Computed values

Q: What does r2SCAN+rVV10 give for the ligand transfer F* + AlCl(CH3)2 → CH3* + AlFCl(CH3), which hands CH3 to a top Si atom (originally bonded to 3 N and 1 F) on β-Si3N4(0001) surface terminated with 6.0 F and 6.0 NH per nm² (cell area 1.50 nm²)?
A: The interatomic C-Si distance in the activated complex (bond made by the reaction) is 2.15 angstrom, the interatomic Al-F distance in the activated complex (bond made by the reaction) is 1.74 angstrom, the interatomic Al-C distance in the activated complex (bond cleaved by the reaction) is 2.11 angstrom, the interatomic F-Si distance in the activated complex (bond cleaved by the reaction) is 1.98 angstrom and the lower-bound estimate of the imaginary harmonic frequency at the transition state is 124 cm⁻¹.